Computed values

Formula, Symmetry, Case, Method, Remark, Result
ordered Ga0.4Al0.6As, Cm, "(010) surface, 4.0 Å slab", r2SCAN+D3(BJ), -, surface energy per unit area 0.77 J m⁻²
Sn2TaS3Se3, P3m1, "Te incorporated on the Se sublattice (site 1 of 3), 1 out of 12", PET-OMAD-S (machine-learned potential), doubtful: it includes the strain energy of another functional's geometry, substitutional energy 0.71 eV
gamma-PdCl2, P21/c, "atomically thin sheet, 4 monolayers", rVV10, -, ⟨dNN⟩ 2.350 angstrom; separation of the outermost nuclei along the surface normal 18.40 angstrom; mean interlayer d-spacing 5.221 angstrom
body-centered tetragonal In, -, "substitutional Li atom, 1 out of 32", PBEsol, -, mean dopant-site bond length (CN = 12) 3.235 angstrom; volume change per atom -1.242 %
zirconium tantalum antimonide (Zr5TaSb2), C2/c, "neutral vacancy on the Ta sublattice, 32-atom cell, chemical potentials of the pure elements", PET-OMAD-S (machine-learned potential), -, energy of formation 1.84 eV
Mg-Pd-Sn compound Mg5Pd6Sn, P2/m, "(001) surface, 19.9 Å slab", vdW-DF3-opt1, doubtful: it includes the strain energy of another functional's geometry, surface energy per unit area 1.35 J m⁻²
WMg4Te3O16, C2, -, PET-OMat-S+D3(BJ) (machine-learned potential), -, volume 11.2 Å³ per atom
Mg-Sc-Cu compound Mg2ScCu9, C2/m, "neutral vacancy on the Cu sublattice (site 3 of 3), 36-atom cell, chemical potentials of the pure elements", HSE06, doubtful: it includes the strain energy of another functional's geometry, energy of formation 0.85 eV
tin cadmium mercury selenide (SnCd2HgSe4), I-4, -, WC, -, CBM effective mass 0.28 m_e
ZnSnSbBi, R3m, "(11-20) surface, 9.1 Å film", r2SCAN+SOC, doubtful: it includes the strain energy of another functional's geometry, surface energy per unit area 0.43 J m⁻²
PdTeSe, P21/m, "(010) surface, 7.8 Å slab", HLE17, -, work function Φ 5.83 eV
lead telluride (Pb8Te), I4/mmm, "(001) surface, 7.5 Å slab", HSEsol, -, work function Φ 3.90 eV
cesium barium thorium sulfide (Cs2BaThS4), P2/m, "As incorporated on the S sublattice (next to 1 Th), 25% As doping", LDA, doubtful, net magnetic moment of the simulation cell (spin only) 0.335 μB; largest atomic spin magnetic moment 0.169 μB
Au2Zn3, Fdd2, "(100) surface, 6.9 Å film", HSE06, -, mean density of states in a window of roughly ±0.2 eV centred on EF 0.202 states/eV per atom
zinc-blende GaN, F-43m, "neutral N interstitial, 32-atom cell", PBEsol, -, net magnetic moment of the simulation cell (spin only) 1.073 μB; largest atomic spin magnetic moment 0.204 μB
Sc-Hf-Ir-Cu compound ScHfIrCu, F-43m, "(110) surface, 11.4 Å slab", vdW-DF3-opt2, doubtful: it includes the strain energy of another functional's geometry, surface energy per unit area 1.71 J m⁻²
strontium nickel silicide (SrNiSi3), I4mm, "(100) surface, 12.4 Å slab", MGGAC, -, work function Φ 3.75 eV
Ni-Ga-Al compound Ni3Ga2Al, P4/mmm, "(110) surface, 4.0 Å slab", r2SCAN+rVV10, -, work function Φ 4.92 eV
Sn2CdPbSe2S2, C2/m, -, PET-MAD-S 1.6 (machine-learned potential), doubtful: the cell and its end members may not have kept one structure, ΔE_mix vs. C2/m PbCdSn2Se4 and C2/m PbCdSn2S4 3.390 meV/atom
YLu3Sc4In4O2, Amm2, -, r2SCAN, -, theoretical band gap Eg 0.00 eV
wurtzite ZnSe, P63mc, "Sb substituting for Se, 1 in 18", r2SCAN+D3(BJ), -, largest atomic spin magnetic moment 0.212 μB
LaLuNb2O8, P2, -, r2SCAN, -, theoretical maximum bandgap in the neighbourhood of the Fermi energy 3.851 eV; theoretical energy separation between the highest filled and lowest empty states 3.851 eV
calcium iridium boride (CaIr2B2), Fddd, "(010) surface, 4.6 Å slab", r2SCAN, doubtful, mean density of states in a window of roughly ±0.2 eV centred on EF 0.330 states/eV per atom
palladium telluride (PdTe2), Pnma, "neutral vacancy on the Pd sublattice, 24-atom simulation cell", SG4, -, mean density of states in a window of roughly ±0.4 eV centred on EF 0.493 states/eV per atom
yttrium zirconium boride (YZrB4), P6/mmm, "(11-20) surface, 9.6 Å slab", LDA, -, theoretical band gap Eg 0.00 eV
sodium rhodium selenide (NaRhSe2), R-3m, -, r2SCAN, -, length of lattice vector a 3.778 angstrom; c-axis lattice parameter 19.70 angstrom
Ti-Ru-Fe compound Ti3Ru2Fe, P4/mmm, -, SevenNet-0 (machine-learned potential), -, E_form -0.67 eV atom⁻¹
Al3Ga3PAs5, R3, -, PBEsol, -, hole effective mass mh* harmonically averaged over directions 0.203 m_e; optical transition energy (median) 3.974 eV
SnLa8Sb3Te4, R-3m, "neutral vacancy on the Te sublattice (site 1 of 2), 32-atom simulation cell", HSE06, -, mean density of states in a window of roughly ±0.4 eV centred on EF 0.384 states/eV per atom
Co-Cu compound Co4Cu, R-3m, "(10-11) surface, 4.2 Å slab", SevenNet-0 (machine-learned potential), -, surface energy per unit area 2.26 J m⁻²
cobalt boride (Co2B), I4/mcm, "Au incorporated on the Co sublattice, 1 out of 16", HSE06, doubtful: the cell isn't fully relaxed, substitutional energy 0.94 eV
Ni-Sn compound Ni3Sn4, R-3m, "neutral vacancy on the Sn sublattice (10-fold site), Sn-rich environment, 28 atoms per supercell", PBEsol, -, energy of formation 1.66 eV